First-principles data

When ZnLiKO2 (space group C2/m) is calculated with r2SCAN meta-GGA, the K/G is 1.87, the speed of longitudinal sound waves is 5.56 km/s, the v_t is 3.11 km/s, the average acoustic velocity is 3.46 km/s, the Debye temperature T_D is 442 K and the amorphous limit of the lattice thermal conductivity is 1.2 W/mK.
When SnInAg4 (space group F-43m) is calculated with r2SCAN meta-GGA (remark: metallic, and in good metals electrons carry most of the heat), the K/G is 3.38, the speed of longitudinal sound waves is 3.47 km/s, the v_t is 1.60 km/s, the average acoustic velocity is 1.80 km/s, the Debye temperature T_D is 197 K and the amorphous limit of the lattice thermal conductivity is 0.50 W/mK.
When Rh5Ir2Pt (space group I4/mmm) is calculated with r2SCAN meta-GGA (remark: metallic, and in good metals electrons carry most of the heat), the K/G is 1.77, the speed of longitudinal sound waves is 5.72 km/s, the v_t is 3.24 km/s, the average acoustic velocity is 3.61 km/s, the Debye temperature T_D is 445 K and the amorphous limit of the lattice thermal conductivity is 1.2 W/mK.
When V5Sb4 (space group I4/m) is calculated with r2SCAN meta-GGA (remark: metallic, and in good metals electrons carry most of the heat), the K/G is 1.64, the speed of longitudinal sound waves is 4.15 km/s, the v_t is 2.41 km/s, the average acoustic velocity is 2.67 km/s, the Debye temperature T_D is 291 K and the amorphous limit of the lattice thermal conductivity is 0.67 W/mK.
When GaCaBa2 (space group P4/mmm) is calculated with r2SCAN meta-GGA (remark: metallic, and in good metals electrons carry most of the heat), the K/G is 1.48, the speed of longitudinal sound waves is 2.93 km/s, the v_t is 1.75 km/s, the average acoustic velocity is 1.93 km/s, the Debye temperature T_D is 163 K and the amorphous limit of the lattice thermal conductivity is 0.29 W/mK.
We ran r2SCAN meta-GGA on YInGaSn (space group Pmmm) (remark: metallic, and in good metals electrons carry most of the heat) and found that its K/G is 2.19, its speed of longitudinal sound waves is 3.88 km/s, its v_t is 2.07 km/s, its average acoustic velocity is 2.31 km/s, its Debye temperature T_D is 241 K and its amorphous limit of the lattice thermal conductivity is 0.55 W/mK.
When C20H20CoN2O8 (space group P-1) is calculated with r²SCAN+rVV10, the K/G is 2.36, the speed of longitudinal sound waves is 4.62 km/s, the v_t is 2.40 km/s, the average acoustic velocity is 2.69 km/s, the Debye temperature T_D is 390 K and the amorphous limit of the lattice thermal conductivity is 1.2 W/mK.
When Gd2O2Se (space group P-3m1) is calculated with r2SCAN meta-GGA, the K/G is 1.80, the speed of longitudinal sound waves is 5.01 km/s, the v_t is 2.83 km/s, the average acoustic velocity is 3.15 km/s, the Debye temperature T_D is 357 K and the amorphous limit of the lattice thermal conductivity is 0.86 W/mK.
When CsCl-type CuZr is calculated with r2SCAN meta-GGA (remark: metallic, and in good metals electrons carry most of the heat), the K/G is 3.12, the speed of longitudinal sound waves is 4.92 km/s, the v_t is 2.33 km/s, the average acoustic velocity is 2.63 km/s, the Debye temperature T_D is 302 K and the amorphous limit of the lattice thermal conductivity is 0.80 W/mK. As measured, CuZr (amorphous) has a transverse speed of sound of 1.98 km/s (ultrasonic velocity) and a Debye temperature of 231 K.
We ran r2SCAN meta-GGA on FeY2Si2 (space group C2/m) (remark: metallic, and in good metals electrons carry most of the heat) and found that its K/G is 1.37, its speed of longitudinal sound waves is 6.08 km/s, its v_t is 3.69 km/s, its average acoustic velocity is 4.08 km/s, its Debye temperature T_D is 452 K and its amorphous limit of the lattice thermal conductivity is 1.0 W/mK.
We ran r2SCAN meta-GGA on Sc6Co5Ni (space group Cmmm) (remark: metallic, and in good metals electrons carry most of the heat) and found that its K/G is 1.56, its speed of longitudinal sound waves is 5.84 km/s, its v_t is 3.43 km/s, its average acoustic velocity is 3.80 km/s, its Debye temperature T_D is 454 K and its amorphous limit of the lattice thermal conductivity is 1.1 W/mK.
We ran r2SCAN meta-GGA on IrGeP (space group Pmn2_1) and found that its K/G is 1.44, its speed of longitudinal sound waves is 5.86 km/s, its v_t is 3.51 km/s, its average acoustic velocity is 3.89 km/s, its Debye temperature T_D is 460 K and its amorphous limit of the lattice thermal conductivity is 1.1 W/mK.